| Formula | Symmetry | System | Method | Result |
|---|---|---|---|---|
| SrLa | P-3m1, trigonal | - | LDA (VWN) | DOS within ~0.2 eV of EF 1.553 states/eV per atom |
| monoclinic wolframite scandium orthoniobate | - | uniaxial strain ε = -2% along [001] | DFT-r2SCAN | longest O–X distance (X = first-shell neighbor) 2.206 Å; mean ε_trans 0.623 % |